Computed values

| Crystal | Case | Method | Remark | Passivation reaction energy (negative if exothermic) exchanging atoms with N2 molecules and graphite (Fermi level at mid-gap of 4H-SiC) [eV] |
|---|---|---|---|---|
| Si vacancy with 4 N in place of 4 C beside it near the interface of SiO2 on the polar faces of 4H-SiC | 3.2 Å into the 4H-SiC from interface 1, the Si face, (0001), of 4H-SiC against SiO2 | HISS | one site in one model; the defect moves or rebonds away from this site; not checked against measurements | -13.05 |